Simulation summary

- Mg4ZrNb3N8 (space group R-3m): r2SCAN real part of the dielectric function at 633 nm 3.6, ε″(633 nm) 0.46
- MoCrF$_5$ (space group P2$_1$/c): r²SCAN+U electron effective mass 4.80 m_e
- CaAl2Ge2O8 (space group P-3): r2SCAN hole effective mass in the ab plane 7.4 m_e
- Cd$_3$AcP$_3$ (space group P6$_3$/mmc): r²SCAN+rVV10 shifted to the HSE06 gap ordinary-ray index of refraction at a wavelength of 589 nm 3.78, n (E ∥ c, λ = 589 nm) 3.86
- ordered Hf$_{0.5}$Zr$_{0.5}$TiP (space group I4mm): r2SCAN E$_f$ -1.24 eV/atom
- GaK (space group Pnma): r2SCAN computed electronic band gap 0.00 eV
- Pd$_9$Cr$_2$V (space group P4/mmm): r2SCAN E$_f$ -0.20 eV/atom
- Ru5Si3 (space group P63/mcm): r2SCAN nearest-neighbour bond length d(Ru–Si) 2.38 Å
- Nb$_2$CuLaO$_7$Br (space group P4/mmm): r²SCAN+U nearest-neighbour bond length d(Nb–O) 1.78 Å, nearest-neighbour bond length d(Cu–O) 1.85 Å, nearest-neighbour bond length d(La–O) 2.66 Å, nearest-neighbour bond length d(Cu–Br) 2.75 Å
- ScGa2MoO6 (space group C2/c): r²SCAN+U Pugh's ductility index (B/G) 2.57, longitudinal wave velocity 7.01 km s⁻¹, transverse sound velocity 3.55 km s⁻¹, mean sound speed 3.98 km s⁻¹, Debye temperature T$_D$ 519 K, glass limit of κ$_{lat}$ 1.5 W/m·K
- Rh2AuSi (space group P4/mmm): r2SCAN average volume per atom 14.2 Å3/atom
- C$_6$H$_7$N$_3$ (space group P2$_1$/c): r²SCAN+rVV10 ΔE(VB1–VB2) 0.00 eV
- ZnSc$_2$Y (space group Immm): r2SCAN imaginary part of the interband dielectric function at 0.5 eV 55, imaginary part of the interband dielectric function at 0.75 eV 38, imaginary part of the interband dielectric function at 1 eV 29, imaginary part of the interband dielectric function at 1.25 eV 22, imaginary part of the interband dielectric function at 1.5 eV 19, imaginary part of the interband dielectric function at 2 eV 16
- L1₂-ordered AgPd$_3$: r2SCAN imaginary part of the interband dielectric function at 0.5 eV 53, imaginary part of the interband dielectric function at 0.75 eV 30, imaginary part of the interband dielectric function at 1 eV 29, imaginary part of the interband dielectric function at 1.25 eV 25, imaginary part of the interband dielectric function at 1.5 eV 20, imaginary part of the interband dielectric function at 2 eV 16
- Sn$_4$PdRhCa$_2$ (space group Amm2): r2SCAN absorption cross section per unit volume of a small sphere in water from 400 to 700 nm 17 μm²/μm³, absorption cross section per unit volume of a small sphere in water from 700 to 1350 nm 7.8 μm²/μm³
- Sn$_3$PdLa$_2$ (space group Pmm2): r2SCAN imaginary part of the interband dielectric function at 0.5 eV 37, imaginary part of the interband dielectric function at 0.75 eV 35, imaginary part of the interband dielectric function at 1 eV 28, imaginary part of the interband dielectric function at 1.25 eV 33, imaginary part of the interband dielectric function at 1.5 eV 25, imaginary part of the interband dielectric function at 2 eV 19
- Zr$_3$Hf$_4$ (space group P6$_3$/m): r2SCAN Hf 5d projected DOS at the Fermi level (states/eV per Hf atom) 0.59, Zr 4d projected DOS at the Fermi level (states/eV per Zr atom) 0.68
- Li$_{10}$N$_3$I (space group P$\bar{6}$m2): r2SCAN average Bader volume of Li 3.7 Å3, average Bader volume of N 33.1 Å3, average Bader volume of I 50.4 Å3
- AlAu$_5$Mg (space group P4/mmm): r2SCAN imaginary part of the interband dielectric function at 0.5 eV 83, imaginary part of the interband dielectric function at 0.75 eV 71, imaginary part of the interband dielectric function at 1 eV 31, imaginary part of the interband dielectric function at 1.25 eV 23, imaginary part of the interband dielectric function at 1.5 eV 20, imaginary part of the interband dielectric function at 2 eV 9.4
- PtRhTaTi (space group I$\bar{4}$m2): r2SCAN real part of the dielectric function at 633 nm 2.3, ε″(633 nm) 19
- RhTiSi (space group Pnma): r2SCAN Fermi-level density of states 0.84 per eV per atom
- Pd$_2$Mn$_3$Te$_8$ (space group C2/m): r²SCAN+rVV10 size of the spin moment per tellurium atom with spin-orbit interaction included 0.13 μB
- RhBaPF (space group P4/nmm): r2SCAN avg. Im ε$_{inter}$ for λ from 800 to 2500 nm 4.7
- Sr2RhO3 (space group Immm): r2SCAN Rh 4d electron count per atom (filled states) 7.6, occupied Rh 4d band centre relative to the VBM -2.36 eV, O 2p electron count per atom (filled states) 5.2, occupied O 2p band centre relative to the VBM -3.62 eV